Q: What does r²SCAN give for TaNiIr in P63/mmc?
A: The ⟨ε_2^inter⟩ (800–2500 nm) is 37.

Task: estimate the r²SCAN result for Pd₃SnSr₄ in No. 25.
Answer: ⟨ε_2^inter⟩ (800–2500 nm) 22

Q: What does r²SCAN+rVV10 give for Ba₄InP₄ in No. 137?
A: The ⟨ε_2^inter⟩ (800–2500 nm) is 3.2.

Task: estimate the r²SCAN+rVV10 result for La₂Te₄Y in No. 122.
Answer: ⟨ε_2^inter⟩ (800–2500 nm) 5.3

Task: estimate the r²SCAN result for BaGaIn₃ in No. 63.
Answer: ⟨ε_2^inter⟩ (800–2500 nm) 30

Task: estimate the r²SCAN result for Ba2Mg4Sn3Sb in P-4m2.
Answer: ⟨ε_2^inter⟩ (800–2500 nm) 7.3

Task: estimate the r²SCAN result for IrLa₆Pt₂Rh in No. 146.
Answer: ⟨ε_2^inter⟩ (800–2500 nm) 35

Task: estimate the r²SCAN result for HfZr2Rh5 in Pbam.
Answer: ⟨ε_2^inter⟩ (800–2500 nm) 39

Q: What does r²SCAN+rVV10 give for Te₂Y₃Zn in No. 71?
A: The ⟨ε_2^inter⟩ (800–2500 nm) is 20.

Task: estimate the r²SCAN result for Cu₁₀Si₃ in No. 176.
Answer: ⟨ε_2^inter⟩ (800–2500 nm) 21

Q: What does r²SCAN+rVV10 give for SrIrSb2 in Immm?
A: The ⟨ε_2^inter⟩ (800–2500 nm) is 18.

Task: estimate the r²SCAN result for GaSnZn₂ in No. 122.
Answer: ⟨ε_2^inter⟩ (800–2500 nm) 32

Task: estimate the r²SCAN result for ordered RhIn₀.₈Ga₀.₂ in No. 123.
Answer: ⟨ε_2^inter⟩ (800–2500 nm) 25

Q: What does r²SCAN give for AlAu₈Cu₂ in No. 12?
A: The ⟨ε_2^inter⟩ (800–2500 nm) is 32.

Task: estimate the r²SCAN result for PSc₂Zn in No. 38.
Answer: ⟨ε_2^inter⟩ (800–2500 nm) 23

Q: What does r²SCAN give for ScSi₂ in No. 141?
A: The ⟨ε_2^inter⟩ (800–2500 nm) is 30.